DFT results

crystal; symmetry; system; functional; remark; result
InGaAs (In content 25%)/In0.5Al0.5As0.0625P0.9375 heterojunction, strained to GaAs (001); -; -; HSE06 + spin-orbit coupling; -; "CBM of In0.5Al0.5As0.0625P0.9375 relative to In0.25Ga0.75As 0.411 eV; VBM of In0.25Ga0.75As relative to In0.5Al0.5As0.0625P0.9375 0.814 eV; theoretical band gap Eg of In0.25Ga0.75As 0.950 eV; theoretical band gap Eg of In0.5Al0.5As0.0625P0.9375 2.18 eV"
film of cubic gallium nitride (110) on beryllium silicon nitride (010); -; -; r²SCAN+rVV10 with HSE06 band edges; -; "VBM of GaN relative to BeSiN2 0.964 eV; CBM of GaN relative to BeSiN2 -2.53 eV"
film of barium fluoride (110) on lithium peroxide (11-20); -; -; r²SCAN+rVV10 with HSE06 band edges; -; "VBM of BaF2 relative to LiO -3.39 eV; CBM of BaF2 relative to LiO 1.08 eV"
In0.25Ga0.75As0.125Sb0.875/In0.25Al0.75As0.375Sb0.625 on GaSb(001); -; -; HSE06 + spin-orbit coupling; -; "CBM of In0.25Al0.75As0.375Sb0.625 relative to In0.25Ga0.75As0.125Sb0.875 0.547 eV; VBM of In0.25Ga0.75As0.125Sb0.875 relative to In0.25Al0.75As0.375Sb0.625 0.490 eV; theoretical band gap Eg of In0.25Ga0.75As0.125Sb0.875 0.361 eV; theoretical band gap Eg of In0.25Al0.75As0.375Sb0.625 1.40 eV"
strontium titanate (100) on trigonal lanthanum oxide (0001); -; -; r²SCAN+rVV10; -; "work of interfacial separation 1.52 J m-2; shortest interfacial contact distance 1.86 Å; interfacial dipole energy 0.488 eV"
Zr3Ru; No. 123; (001)-oriented surface; r2SCAN; -; surface energy σ 1.66 J m-2
MgZnO (Mg content 12.5%)/CdZnO (Cd content 25%) heterojunction, strained to Mg0.1875Zn0.8125O (10−10); -; -; HSE06 + spin-orbit coupling; -; "CBM of Cd0.25Zn0.75O relative to Mg0.125Zn0.875O -0.654 eV; theoretical band gap Eg of Mg0.125Zn0.875O 2.74 eV; theoretical band gap Eg of Cd0.25Zn0.75O 1.92 eV"
hafnium(0001) on orthorhombic perovskite-type lanthanum scandate (001); -; -; r²SCAN+rVV10; -; separation between the metal and substrate slabs 1.42 Å
Ca4PbTi3O12; No. 14; -; PBEsol; -; "shear elastic modulus 80 GPa; E 205 GPa"
ZrSeS/gallium(II) sulfide van der Waals heterostructure; -; -; r²SCAN+rVV10 with HSE06 band edges; -; CBM of ZrSeS relative to GaS -1.35 eV
CaO2H2(0001) contacted by dysprosium dihydride (111); -; -; r²SCAN+rVV10 with HSE06 band edges; "this method failed a lab check: a barrier's change between two metals on one substrate; 4f levels left out"; "Schottky barrier height for electrons 0.827 eV; Schottky barrier height for holes 5.32 eV"
aluminum nitride (10-10) contacted by calcium(111); -; -; r²SCAN+rVV10 with HSE06 band edges; this method failed a lab check: a barrier's change between two metals on one substrate; "Schottky barrier height for electrons 2.24 eV; Schottky barrier height for holes 3.41 eV"
BiScHf2O8; No. 44; -; r2SCAN; -; cell volume per atom 12.7 A^3/atom
P41212 SiO2(001) on I-42m Zr3GeO8(001); -; -; r²SCAN+rVV10; -; "work of interfacial separation 2.83 J m-2; shortest interfacial contact distance 1.65 Å; interfacial dipole energy 1.06 eV"
titanium dioxide (110) [P4_2/mnm] on barium zirconate (110), lattice match 2; -; -; r²SCAN+rVV10; -; "work of interfacial separation 0.988 J m-2; shortest interfacial contact distance 1.78 Å; interfacial dipole energy 1.04 eV"
barium hexafluorosilicate (10-10) on lutetium oxide (100); -; -; r²SCAN+rVV10; -; "work of interfacial separation 1.20 J m-2; shortest interfacial contact distance 2.22 Å; interfacial dipole energy -1.29 eV"
HfSSe/Mo0.25W0.75Te2 van der Waals heterostructure; -; -; r²SCAN+rVV10 with HSE06 band edges; unreliable, as it has next to no gap; CBM of HfSSe relative to Mo0.25W0.75Te2 -1.08 eV
Ta2GaC(0001) on magnesium oxide (100); -; -; r²SCAN+rVV10; -; "shortest interfacial contact distance 2.48 Å; interfacial dipole energy 2.58 eV"
AuSn(10-11) on magnesium chloride (0001); -; -; r²SCAN+rVV10; -; "shortest interfacial contact distance 3.05 Å; interfacial dipole energy 0.419 eV"
bismuth(01-12) on cadmium oxide (100); -; -; r²SCAN+rVV10; -; "shortest interfacial contact distance 2.86 Å; interfacial dipole energy -0.0426 eV"
Gd3ZrO; Pm-3m; -; r2SCAN; -; ΔHf -1.12 eV/atom
L12 FeNi3; Pm-3m; -; r2SCAN; -; "D_calc 8.87 g cm⁻³; formation energy with respect to competing phases -29 meV atom⁻¹; cohesion energy 4.79 eV/atom; electronic DOS g(EF) 0.61 per eV per atom"
NaSi2N3; No. 144; -; GW (G₀W₀@r²SCAN); -; theoretical bandgap 6.38 eV
sodium bromide (100) on BaMg2Sb2(0001); -; -; r²SCAN+rVV10; -; "work of interfacial separation 0.426 J m-2; shortest interfacial contact distance 2.76 Å; interfacial dipole energy -0.901 eV"